Computed values

1. Mg$_{5}$Hf$_{9}$N$_{14}$ (space group C2/m, No. 12): r2SCAN enthalpy of formation -1.7 eV atom⁻¹
2. CaMo$_{3}$O$_{6}$ (space group Cm, No. 8): r2SCAN enthalpy of formation -2.2 eV atom⁻¹
3. Na$_{2}$BeF$_{4}$ (space group Ama2, No. 40): r2SCAN enthalpy of formation -3.2 eV atom⁻¹
4. Pr2Fe2O3Te2 (space group I4/mmm): r2SCAN enthalpy of formation -2.0 eV atom⁻¹
5. Mg$_{11}$Cu$_{2}$Sb$_{8}$ (space group P-1, No. 2): r2SCAN enthalpy of formation -0.4 eV atom⁻¹
6. Sr$_{2}$Al$_{3}$ (space group Fdd2, No. 43): r2SCAN enthalpy of formation -0.2 eV atom⁻¹
7. HoScMg (space group Pnma): PBEsol enthalpy of formation 0.0 eV atom⁻¹
8. Pt$_{2}$BeGa$_{2}$ (space group P-3m1, No. 164): PBEsol enthalpy of formation -0.6 eV atom⁻¹
9. K6Na2LiSb3Se6S6 (space group Fmm2): r²SCAN+rVV10 enthalpy of formation -1.0 eV atom⁻¹
10. SrPt$_{3}$Ga$_{6}$ (space group P2$_{1}$/m, No. 11): r2SCAN enthalpy of formation -0.7 eV atom⁻¹
11. ZrW$_{2}$N$_{4}$ (space group P-3m1, No. 164): r2SCAN enthalpy of formation -0.5 eV atom⁻¹
12. Ti$_{5}$Be$_{2}$B$_{8}$ (space group Amm2, No. 38): r2SCAN enthalpy of formation -0.9 eV atom⁻¹
13. inverse spinel NiGa$_{2}$O$_{4}$ (space group Imma, No. 74): r²SCAN+U+rVV10 enthalpy of formation -1.9 eV atom⁻¹
14. monoclinic MnCO3 (manganese(II) carbonate) (space group P2/c): r²SCAN+U enthalpy of formation -1.8 eV atom⁻¹; vs expt.: MnCO3 (R-3c): formation enthalpy -894.1 kJ/mol (298 K)
15. Zn$_{2}$S (space group Pa-3, No. 205): HSE06 enthalpy of formation -0.1 eV atom⁻¹
16. MoNiAl4 (space group F222): r2SCAN enthalpy of formation -0.4 eV atom⁻¹